Calculated properties

Crystal & System & Functional & Remark & Ground-state Bader charge of Cl [e] & Cl Bader charge (core-hole state, incl. hole charge) [e] & Extra electrons in the adsorbate's Bader volumes with the core hole relative to the ground state (overestimate of charge transfer) \\
\hline
bare Pt(111) surface & Cl atom (in AlCl2; bonded to Al) of the adsorbed product of the step AlCl3 → AlCl2* + Cl*, adsorbed at an areal density of 0.94/nm² & r2SCAN on r2SCAN+rVV10 geometries & the program warned about the relaxation's electronic state; the product may have lower forms & -0.78 & -0.03 & 0.48 \\